First-principles data

zirconium disulfide (ZrS2) (P4_2/nmc) was studied in PET-MAD-S 1.6 (machine-learned potential), where its energy relative to the Fm-3m structure equals -67.59 meV/atom. Within DFT-PBEsol, Ba2BiTaO6 (C2/m) (remark: doubtful: it includes the strain energy of another functional's geometry) is found to have an energy relative to the Fm-3m structure of -20.52 meV/atom. Ni3Pd (P63/mmc) was studied in SCAN (remark: doubtful: it includes the strain energy of another functional's geometry), where its energy relative to the Fm-3m structure equals -97.52 meV/atom. Cu2Te (C2/c) was studied in SevenNet-l3i5 (machine-learned potential), where its energy relative to the Fm-3m structure equals 10.42 meV/atom. Within rigid-ion Morse (force field), BaSrZr2O6 (Cmmm) is found to have an energy relative to the Fm-3m structure of -1.47 meV/atom.